Simulation summary

vacancy-ordered double perovskite PtK₂Br₆ was studied in DFT (PBE), where its minimum optical phonon frequency ω_min at the Γ point (imaginary modes negative) equals -26.52 1/cm and its linear birefringence (e-ray index minus o-ray index) equals 0.000.
ordered MgZr₀.₅Ti₀.₅S₃ (R3) was studied in GLLB-SC, where its hole effective mass (harmonic mean over directions) equals 0.688 mₑ.
Ga₂Er (P6/mmm) (-0.5% biaxial strain in the (10-10) plane) was studied in DFT (PBEsol), where its calculated E_gap equals 0.00 eV.
A sheet of ScSbSe3 was studied in optB86b-vdW, where its effective mass of electrons equals 0.20 mₑ.